reaction Ti(C6H6)2(g) + Al(CH3)3(g) + 39/2 H2(g) → TiAl(s) + 15 CH4(g) by ωB97M(2) with measured sublimation enthalpies and rev-vdW-DF2's formation energy of the solid (remark: the same calculation in ωB97M-V missed its lab check) -> 298 K reaction enthalpy -14.15 eV
the reaction Nb(N(CH3)2)5(g) + 15/2 SiH2I2(g) → NbSi2(s) + 2 SiI4(g) + 7/2 SiI2(g) + 5 HCN(g) + 10 H2(g) + 5 CH4(g) by ωB97M(2) with measured sublimation enthalpies and rev-vdW-DF2's formation energy of the solid (remark: the same calculation in ωB97M-V missed its lab check) -> 298 K reaction enthalpy 7.45 eV
reaction RhF6(g) + 3/2 N2H4(g) → Rh(s) + 3/2 N2(g) + 6 HF(g), per Rh atom deposited by ωB97M(2) with measured sublimation enthalpies (remark: the same calculation in ωB97M-V missed its lab check) -> 298 K reaction enthalpy -11.15 eV
reaction Ni(acac)2(g) + 2 SiH4(g) → NiSi2(s) + 3 C2H2(g) + 4 CO(g) + 8 H2(g), acac: acetylacetonate by ωB97M(2) with measured sublimation enthalpies and rev-vdW-DF2's formation energy of the solid (remark: the same calculation in ωB97M-V missed its lab check) -> 298 K reaction enthalpy 9.50 eV
reaction 2 NiCp2(g) + SiH3N(CH3)2(g) → Ni2Si(s) + 4 CpH(g) + CH3NCH2(g) by ωB97M(2) with measured sublimation enthalpies and rev-vdW-DF2's formation energy of the solid (remark: the same calculation in ωB97M-V missed its lab check) -> 298 K reaction enthalpy -0.04 eV
the reaction IrCl(CO)3(g) + Al(CH3)2Cl(g) + 1/2 H2(g) → Ir(s) + Al(CH3)Cl2(g) + 3 CO(g) + CH4(g) by CCSD(T) with measured sublimation enthalpies -> 298 K reaction enthalpy -0.35 eV
reaction 2 Ru(Me-amd)2(CO)2(g) + 9 SiH2Cl2(g) → Ru2Si3(s) + 6 SiHCl3(g) + 4 CH3NCCH2(g) + 4 HCN(g) + 4 CO(g) + 12 H2(g), Me-amd: N,N'-dimethylacetamidinate by ωB97M(2) with measured sublimation enthalpies and rev-vdW-DF2's formation energy of the solid (remark: the same calculation in ωB97M-V missed its lab check) -> 298 K reaction enthalpy 11.26 eV
reaction Ti(N(CH3)2)3Cp(g) + 2/3 Si3H8(g) → TiSi2(s) + 3 CH3NCH2(g) + 5/2 C2H4(g) + 5/3 H2(g) by CCSD(T) with measured sublimation enthalpies and rev-vdW-DF2's formation energy of the solid -> 298 K reaction enthalpy 3.06 eV
reaction Ir(acac)3(g) + 5 AlH(CH3)2(g) → IrAl(s) + 4 AlH2(CH3)(g) + 3 CH2CCHCCH(g) + 6 CO(g) + 12 H2(g), acac: acetylacetonate by ωB97M(2) with measured sublimation enthalpies and rev-vdW-DF2's formation energy of the solid (remark: the same calculation in ωB97M-V missed its lab check) -> 298 K reaction enthalpy 19.71 eV
reaction Ru(tmm)(CO)3(g) + 11 O3(g) → Ru(s) + 7 CO2(g) + 3 H2(g) + 11 O2(g), tmm: trimethylenemethane by ωB97M-V with measured sublimation enthalpies (remark: this method missed its lab check) -> 298 K reaction enthalpy -45.27 eV
reaction Ru(dmbd)(CO)3(g) + 6 Al(CH3)3(g) → RuAl6(s) + dmbd(g) + 3 CO(g) + 18 CH3(g), dmbd: 2,3-dimethylbutadiene by ωB97M(2) with measured sublimation enthalpies and rev-vdW-DF2's formation energy of the solid (remark: the same calculation in ωB97M-V missed its lab check) -> 298 K reaction enthalpy 31.85 eV
thermal decomposition of gaseous Ni(CO)4 to solid nickel and 4 CO(g) by ωB97M-V with measured sublimation enthalpies (remark: this method missed its lab check) -> 298 K reaction enthalpy 0.74 eV
the reaction Ru(acac)2(CO)2(g) + 4 Al(CH3)2Cl(g) + H2(g) → RuAl2(s) + 2 Al(CH3)Cl2(g) + 2 CH3CCC(CH3)O(g) + 2 CO(g) + 6 CH3(g) + 2 H2O(g), acac: acetylacetonate by CCSD(T) with measured sublimation enthalpies and rev-vdW-DF2's formation energy of the solid -> 298 K reaction enthalpy 13.06 eV
reaction Co(CH2CHCH2)(CO)3(g) + 2 SiHCl3(g) + 1/2 H2(g) → CoSi(s) + SiCl4(g) + 3/2 C2H4(g) + 3 CO(g) + 2 HCl(g) by ωB97M-V with measured sublimation enthalpies and rev-vdW-DF2's formation energy of the solid (remark: this method missed its lab check) -> 298 K reaction enthalpy 0.52 eV
the reaction Rh(C2H4)2Cp(g) + 2 Al(C2H5)3(g) → RhAl(s) + Al(C2H5)2Cp(g) + 5 C2H4(g) + C2H6(g) + H2(g) by ωB97M(2) with measured sublimation enthalpies and rev-vdW-DF2's formation energy of the solid (remark: the same calculation in ωB97M-V missed its lab check) -> 298 K reaction enthalpy -0.21 eV
the reaction MoO2Cl2(g) + 2/9 (CH3)3CNH2(g) → Mo(s) + 8/9 CO2(g) + 1/9 N2(g) + 2 HCl(g) + 2/9 H2O(g) by ωB97M(2) with measured sublimation enthalpies (remark: the same calculation in ωB97M-V missed its lab check) -> 298 K reaction enthalpy 0.92 eV
reaction Pt(CH3)2(cod)(g) + 2 SiH2Cl2(g) → PtSi(s) + CH2CHCCH(g) + SiCl2(g) + 2 C2H2(g) + 3 H2(g) + 2 CH3(g) + 2 HCl(g), cod: 1,5-cyclooctadiene by ωB97M-V with measured sublimation enthalpies and rev-vdW-DF2's formation energy of the solid (remark: this method missed its lab check) -> 298 K reaction enthalpy 11.00 eV
the reaction Cu(P(CH3)3)(acac)(g) + 34 Al(CH3)2Cl(g) → CuAl2(s) + 15 AlH(CH3)2(g) + 17 Al(CH3)Cl2(g) + P(CH3)3(g) + CH2CCHCCH(g) + 3/2 C2H2(g) + 2 CO(g) + 16 CH3(g), acac: acetylacetonate by ωB97M(2) with measured sublimation enthalpies and rev-vdW-DF2's formation energy of the solid (remark: the same calculation in ωB97M-V missed its lab check) -> 298 K reaction enthalpy 48.34 eV
reaction TiI4(g) + 4/3 SiH3N(CH3)2(g) → TiSi(s) + 1/3 SiI4(g) + 4/3 HN(CH3)2(g) + 8/3 HI(g), per TiI4 consumed by ωB97M(2) with measured sublimation enthalpies and rev-vdW-DF2's formation energy of the solid (remark: the same calculation in ωB97M-V missed its lab check) -> 298 K reaction enthalpy 2.01 eV
reaction TaCp(CO)4(g) + 5/2 SiH2Cl2(g) → TaSi2(s) + 1/2 SiCl2(g) + 5/2 C2H2(g) + 4 CO(g) + 1/2 H2(g) + 4 HCl(g) by ωB97M-V with measured sublimation enthalpies and rev-vdW-DF2's formation energy of the solid (remark: this method missed its lab check) -> 298 K reaction enthalpy 9.01 eV
the reaction 1/2 [NiCl2]2(g) + 3/4 Si2H6(g) → NiSi(s) + 1/2 SiCl4(g) + 9/4 H2(g) by ωB97M(2) with measured sublimation enthalpies and rev-vdW-DF2's formation energy of the solid (remark: the same calculation in ωB97M-V missed its lab check) -> 298 K reaction enthalpy -3.29 eV
reaction Mo((CH3)3CN)2(N(CH3)2)2(g) + Si2Cl6(g) + 4 H2(g) → MoSi2(s) + 2 CH3C(CH2)CH3(g) + 2 CH3NCH2(g) + 6 HCl(g) + 2 NH3(g) by ωB97M(2) with measured sublimation enthalpies and rev-vdW-DF2's formation energy of the solid (remark: the same calculation in ωB97M-V missed its lab check) -> 298 K reaction enthalpy 4.35 eV
reaction 3 IrF6(g) + 19 SiH2I2(g) → Ir3Si5(s) + 9/2 SiF4(g) + 19/2 SiI4(g) + 19 H2(g) by ωB97M(2) with measured sublimation enthalpies and rev-vdW-DF2's formation energy of the solid (remark: the same calculation in ωB97M-V missed its lab check) -> 298 K reaction enthalpy -50.72 eV
reaction Co(EtCp)2(g) + 5 H2(g) → Co(s) + 7 C2H4(g) by ωB97M-V with measured sublimation enthalpies (remark: this method missed its lab check) -> 298 K reaction enthalpy 1.45 eV